compound; case; theory; remark; net spin on all the B atoms [electrons]; net spin on all the H atoms [electrons]; net spin on all the N atoms [electrons]
h-boron nitride; hydrogen in an interstitial position, at the measured lattice, charge 0, spin 1/2, about C3v symmetry; hybrid DFT (HSE06); this charge is never the stable one; 0.08; 0.44; 0.49